First-principles data

Task: estimate the r²SCAN result for the Va_O (q = 0) defect in ScGaB2O6 (space group R-3, #148).
Answer: change of the net moment by a vacancy 0.00 μB

Q: What does r²SCAN give for the Va_O (q = 0) defect in Al2La3O7 (space group I4/mmm, #139)?
A: The change of the net moment by a vacancy is 0.00 μB.

Task: estimate the HSE06 result for the Va_O (q = 0) defect in wulfenite (MoPbO4).
Answer: change of the net moment by a vacancy 0.00 μB

Task: estimate the r²SCAN result for the Va_N (q = 0) defect in Ca4N2S (space group Cmcm, #63).
Answer: change of the net moment by a vacancy 1 μB